DFT results

With HSE06@PBE, we obtain for In6TeSe2S3 (#8) (-1.2% axial strain in the [100] direction) a calculated band gap of 1.08 eV.
As measured, unstrained SrSe (NaCl type, Fm-3m) has a band gap of 3.81 eV (single crystal, 2 K, indirect, X conduction band to Gamma valence band). Calculations on rock-salt SrSe (Fm-3m) (+2.4% uniaxial strain along [001], other dimensions held) with GW (G₀W₀@PBE) yield a calculated band gap of 3.52 eV.
Calculations on CoWP (#62) (uniaxial ε_[010] = +3%, ε⊥ = 0) with PBEsol yield a calculated band gap of 0.00 eV.
Experimentally, unstrained ZnO (wurtzite, P63mc) has a band gap of 3.4 eV (300 K). With PBEsol, we obtain for body-centered tetragonal zinc(II) oxide (+2% axial strain in the [001] direction) a calculated band gap of 0.69 eV.
With WC, we obtain for ordered Ge1.5Si1.5N4 (#174) a calculated band gap of 3.14 eV.
With RPBE, we obtain for NaLiSb2F12 (#166) (biaxial ε∥ = -0.8%, (10-10) plane) a calculated band gap of 4.01 eV.
With PBEsol, we obtain for ZrNi4As2 (#136) (biaxial ε∥ = +1%, (001) plane) a calculated band gap of 0.00 eV.
Calculations on Cu2AuIn (F-43m) (at 12 GPa) with PBE yield a calculated band gap of 0.00 eV.